DFT results

1. low-density amorphous InGaZnO4 (5.53 g/cm³), O atom (bonded to 1 In, 1 Ga and 1 Zn at 1.82 to 2.16 Å), defect-free, quenched sample 7: HSE06 on r2SCAN geometries (remark: such values missed their lab check; a learned potential made the glass) NQCC C_Q for ¹⁷O 5.59 MHz